Simulation summary

Q: What does HSE give for an iron-on-tin substitution in tetragonal rutile SnO$_2$ (charge +1, spin 3/2, about D2h symmetry) (remark: the ground state is unsure)?
A: The net spin on all the Fe atoms is 3.15 electrons, the net spin on all the O atoms is -0.19 electrons and the net spin on all the Sn atoms is 0.04 electrons.